Calculated properties

crystal	case	functional	remark	log₁₀ of the net reaction rate per surface site (s⁻¹) at 150 °C, side reactions ignored	log₁₀ of the net reaction rate per surface site (s⁻¹) at 250 °C, side reactions ignored	log₁₀ of the net reaction rate per surface site (s⁻¹) at 350 °C, side reactions ignored
a-HfO₂ with a surface OH coverage of 6.7 per nm²	reaction O-H* + HfCl4 → O-HfCl3* + HCl at a full inhibitor layer of trichloro(propyl)silane (bound by Si(nPr)Cl3 + H* → SiC3H7Cl2* + HCl; 2.5 per nm²), less one molecule per cell,, 1.19 nm² cell, gas at 10 Pa	transition-state theory on rev-vdW-DF2//r²SCAN+rVV10	not checked against measurements; one patch of a glass that a learned potential made; with estimated vibrations	2.8	4.0	3.6
a-SiO₂ with a surface OH coverage of 4.1 per nm²	reaction O-H* + Al(iBu)3 → O-Al(iBu)2* + isobutane (Al(iBu)3 = triisobutylaluminium) at a full inhibitor layer of (dimethylamino)trimethylsilane (bound by SiMe3(NMe2) + H* → SiC3H9* + C2H7N; 2.8 per nm²), less one molecule per cell,, 1.45 nm² cell, gas at 10 Pa	transition-state theory on optB88-vdW//r²SCAN+rVV10	not checked against measurements; one patch of a glass that a learned potential made; the slab has a lower form; with estimated vibrations	3.6	2.2	1.3
bare TiN(100)	reaction [C6H6N]* + Ru(chd)(CO)3 → [C6H6N]Ru(chd)(CO)2* + CO (Ru(chd)(CO)3 = tricarbonyl(1,3-cyclohexadiene)ruthenium) at a full inhibitor layer of aniline (bound by aniline → C6H6N* + ½ H2; 4.5 per nm²), less one molecule per cell,, 1.78 nm² cell, gas at 10 Pa	transition-state theory on rev-vdW-DF2//r²SCAN+rVV10	not checked against measurements; a spectator ligand has slipped on or left its metal; an unconfirmed saddle; the separated products may be too high; with estimated vibrations	-26.3	-21.7	-18.5
bare (0001) face of ruthenium	reaction HfCl4 → HfCl3* + Cl* at a full inhibitor layer of butylsilane (bound by SiH3(nBu) → SiC4H10* + H2; 6.3 per nm²), less one molecule per cell,, 1.57 nm² cell, gas at 10 Pa	transition-state theory on rev-vdW-DF2//r²SCAN+rVV10	not checked against measurements; from a constrained structure, not a true saddle; the inhibitors move aside, over an unknown barrier; the product can fall back, so it assumes a further step that takes 1 s; the reference layer relaxed to a lower form; the top may be a constrained point on the way into the layer; with estimated vibrations	-28.2	-23.5	-21.7
bare (111) face of copper	reaction RuO4 → RuO3* + O* at a full inhibitor layer of isopropanol (bound by iPrOH → C3H7O* + ½ H2; 3.4 per nm²), 1.48 nm² cell, gas at 10 Pa	transition-state theory on r²SCAN+rVV10	not checked against measurements; the inhibitors move aside, over an unknown barrier; the product can fall back, so it assumes a further step that takes 1 s; with estimated vibrations	-1.9	-1.4	-1.1
bare (110) face of tungsten	reaction Hf(NMe2)4 → C8H23HfN4* + H* (by C-H scission; Hf(NMe2)4 = tetrakis(dimethylamido)hafnium) at a full inhibitor layer of (dimethylamino)dimethyl(3,3,3-trifluoropropyl)silane (bound by SiMe2(C2H4CF3)(NMe2) → SiC6H13NF3* + CH3*; 1.3 per nm²), less one molecule per cell,, 1.48 nm² cell, gas at 10 Pa	transition-state theory on rev-vdW-DF2//r²SCAN+rVV10	not checked against measurements; with estimated vibrations	4.1	4.1	4.0